Calculated properties

Compound & Case & Theory & Remark & Binding energy (positive if bound) relative to interstitial H 5.3 Å into the GaN, Fermi level at mid-gap of GaN [eV] & Binding energy (bound if positive) versus interstitial H at a depth of 5.3 Å in GaN, Fermi energy at the CBM of GaN [eV] \\
\hline
Ga DB (N_3 back-bonds) with added H near the Si3N4/GaN(1-100) interface & 0.6 Å from interface 1 on the GaN side & r2SCAN meta-GGA & one site in one model; a lower structure may be missing; not checked against measurements & 0.57 & 2.57 \\